Calculated properties

(111) facet of MgO, hydroxylated to 13.1 bridging OH per nm², surface Mg atom (bonded to 5 O, and to F of the adsorbate; 1.1 Å below the adsorbate-free surface's top heavy atom; one of 3 alike) beside reacted HF (split into F (on Mg) and H2O (with OH from the slab, with no bond to the surface)), surface coverage 1.09 nm⁻² by r2SCAN ΔSCF on r2SCAN+rVV10 geometries (remark: its lab check passed, but had no case like this; other products may be lower) → XPS chemical shift of Mg 2p3/2 from the substrate component 0.30 eV, initial-state component of the Mg 2p3/2 binding energy shift with respect to the substrate line 0.07 eV, relaxation contribution to the Mg 2p3/2 chemical shift with respect to the substrate peak 0.23 eV